Calculations on a neutral B interstitial in Zr2PtGa3 [P63/mmc] (36-atom cell, from the pure elements) with PBEsol yield an energy of formation of 1.8 eV.

With SCAN, we obtain for an Au<sub>Ge</sub> center in Ge<sub>2</sub>As<sub>2</sub>Te<sub>5</sub> [P-3m1] (1 in every 8 substituted) (remark: doubtful: it includes the strain energy of another functional's geometry) a substitutional energy of 0.1 eV.

Calculations on the (100) surface plane of Y<sub>2</sub>ScAu<sub>2</sub> [P4/mbm] (11.9 Å thick film) with HSE06 (remark: doubtful: it includes the strain energy of another functional's geometry) yield an E<sub>surf</sub> of 1.3 J m-2.

Calculations on Ga substituting for Hg in HgGeTe [P3m1] (25% Ga) with HSE06 yield a N(E) within ~0.4 eV of E<sub>F</sub> of 0.287 states/eV per atom.